Simulation summary

When the gas-phase dissociation APTES → CH3CH2OSi(O)(OCH2CH3)CH2CH2CH2NH2 + C2H5 (parent molecule: (3-aminopropyl)triethoxysilane) is calculated with ωB97M-V//ωB97X-D3(BJ) (remark: not checked against measurements), the bond dissociation energy at 0 K is 3.85 eV.

We ran transition-state theory on rev-vdW-DF2//r2SCAN+rVV10 (no better than guessing on published processes) on the initial uptake of tetrakis(dimethylamido)hafnium after the inhibitor bis(dimethylamino)dimethylsilane (100 Pa; a full layer wherever it stays) on bare Ru(0001) as against amorphous HfO2 with 6.7 × 10¹⁴ OH/cm² (precursor at 10 Pa) (remark: this method missed its lab check on sticking probabilities; first steps on ideal surfaces, not a film's selectivity; one patch of a glass that a learned potential made; the limits are for a further step that takes 1 s or no time; this approach missed its lab check on selectivity; uptake on HfO2 is rough; uptake on Ru(0001) may be too high) and found that its lower bound on the base-10 logarithm of the uptake rate on Ru(0001) relative to HfO2 at 150 °C is -6.1, its lower bound on the base-10 logarithm of the uptake rate on Ru(0001) relative to HfO2 at 250 °C is -4.8, its lower bound on the base-10 logarithm of the uptake rate on Ru(0001) relative to HfO2 at 350 °C is -3.9, its upper limit of log10(R_Ru(0001)/R_HfO2) for uptake at 150 °C is 1.5, its upper limit of log10(R_Ru(0001)/R_HfO2) for uptake at 250 °C is 1.4 and its upper limit of log10(R_Ru(0001)/R_HfO2) for uptake at 350 °C is 1.3.

We ran transition-state theory on rev-vdW-DF2//r2SCAN+rVV10 on the reaction N-H* + Ti(NMe2)4 → N-Ti(NMe2)3* + HNMe2 (Ti(NMe2)4 = tetrakis(dimethylamido)titanium) at a full inhibitor layer of acetic acid (bound by AcOH + NH2* → C2H3O2* + NH3; 4.3 per nm²), less one molecule per cell, on a-Si3N4 slab terminated by NH2 (4.3 nm⁻²) and NH (4.3 nm⁻²) (1.16 nm² cell, gas at 10 Pa) (remark: not checked against measurements; from a constrained structure, not a true saddle; its edge-sharing tetrahedra may be unusually reactive; one patch of a glass that a learned potential made; the slab has a lower form; with estimated vibrations) and found that its base-10 logarithm of the per-site net rate in s⁻¹ at 150 °C, assuming no competing reactions is -7.2, its base-10 logarithm of the per-site net rate in s⁻¹ at 250 °C, assuming no competing reactions is -6.6 and its base-10 logarithm of the per-site net rate in s⁻¹ at 350 °C, assuming no competing reactions is -6.2.

We ran r2SCAN+rVV10 on the short-circuited Pt/PbTiO3/Pt heterostructure (tetragonal P4mm film, all layers (001)-oriented) (17 cation planes thick, ending in TiO2, fcc Pt strained to fit the film, abrupt single-domain model, with Hf in place of all the outermost cations at its top interface, polarized away from the top interface, at the interface that the polarization points toward) (remark: not checked against measurements) and found that its distance between the film's outermost cation plane and the first electrode plane is 2.06 Å, its buckling of the interfacial electrode plane is 0.00 Å, its σ_Bader (electrode half next to the interface) is -2.15 e/nm², its average Bader charge per O atom in the film's outermost O layer is -1.19 e and its maximum O–cation rumpling at the film's termination (positive for O outward) is -0.43 Å.

We ran r²SCAN on an In atom (bonded to 4 O; 3.83 Å from the defect) at an O vacancy holding one H (charge +1; as H on metal; the missing O was bonded to 3 In; nearest metals In at 2.0 Å, In at 2.2 Å, In at 2.3 Å, Ga at 3.2 Å and Zn at 3.6 Å) in amorphous InGaZnO4 with a low mass density of 4.75 g cm⁻³ (remark: not checked against measurements; a learned potential made the glass; without the cell's charged background, about 0.2 eV higher per unit of positive charge; with the core hole its sign may differ) and found that its initial-state In 1s core-level shift (CLS) from the mean In binding energy in the defect-free film is 0.51 eV and its change in the atom's initial-state In 1s binding energy on introducing the defect is 0.15 eV.

When gaseous Ni(EtCp)H⁻ (anion of: (ethylcyclopentadienyl)hydridonickel) is calculated with ωB97M-V//ωB97X-D3(BJ), the GS spin multiplicity is 2.

When a Te-on-O substitution in monoclinic Ga2O3 (on the O site with 3 Ga neighbours at a mean 1.91 Å, net spin 0 μB at charge +2 and 1 μB at charge +1) is calculated with r²SCAN (remark: a lower electronic state was found; one charge is never the lowest (negative U); from an extrapolated curve; such values missed their lab check), the reorganization energy in charge state +1, from the optimized geometry of charge state +2 is 1.75 eV and the mean number of phonons emitted (Huang–Rhys factor) on relaxing in charge state +1 from the charge +2 geometry is 51.

When a C atom (in C6H18HfN3; bonded to 3 H and N; one of 6 alike) of the adsorbed product of the step O-H* + Hf(NMe2)4 → O-Hf(NMe2)3* + HNMe2 on hydroxylated MgO(111), with 13.1 bridging OH per nm² (coverage 1.09 per nm²) is calculated with PBEsol ΔSCF on r2SCAN+rVV10 geometries (remark: its lab check passed, but had no case like this; the product may have lower forms), the C 1s core ionization energy (relative to the vacuum level of the surface with no adsorbate, calibrated using one experimental peak) is 288.22 eV.

When Ni at the Σ11 (113) symmetric tilt boundary about [1-10] in fcc Rh (1.19 solute atoms per nm²) is calculated with RPBE (remark: the same calculation in r2SCAN missed its lab check), the ΔE_seg of the lowest-energy segregation site vs. the most stable bulk Rh site (negative = favourable) is -0.08 eV.

We ran r²SCAN on a free-standing 1.9 nm thick (100) film of RuSi [Pm-3m] (13 atomic layers, both faces Si-terminated, 300 K, current along [011]) (remark: not checked against measurements) and found that its G_ball/W (ΔEF = -0.2 eV) is 13.8 G₀/nm, its G_ball/W (ΔEF = -0.1 eV) is 14.6 G₀/nm, its G_ball/W (ΔEF = +0.1 eV) is 14.2 G₀/nm and its G_ball/W (ΔEF = +0.2 eV) is 11.9 G₀/nm.

When a single gas-phase pair of neutral Se and Pb atoms (lowest electronic state found, spin-unrestricted) is calculated with scalar-relativistic r2SCAN, the ⟨S^2⟩ at 0.35 Å separation is 0.00, the ⟨S^2⟩ at 0.4 Å separation is 2.00, the ⟨S^2⟩ at 0.45 Å separation is 2.18, the ⟨S^2⟩ at 0.5 Å separation is 1.02, the ⟨S^2⟩ at 0.6 Å separation is 2.01 and the ⟨S^2⟩ at 0.7 Å separation is 0.00.

We ran r2SCAN-D4//ωB97X-D3(BJ) on the gas-phase oxidative addition Pt(CH3)2(cod) + HI → PtH(CH3)2(cod)I (cod: 1,5-cyclooctadiene) (remark: the same calculation in ωB97M-V missed its lab check on transition metals' reaction enthalpies; a species has a lower, rearranged form; the path may end in a higher isomer of the product) and found that its H(products) − H(reactants) at 298 K is -37.4 kJ/mol.